Computed values

- monoclinic ZrO2 (P21/c), Hg on Zr's site, charge -2, atom: Zr with 7 O at 1.96 to 2.33 Å, 3.9 Å from the defect: PBEsol ΔSCF on r2SCAN geometries (remark: such values missed their lab check, which had only other elements) Zr 3d BE shift vs. pristine crystal -0.54 eV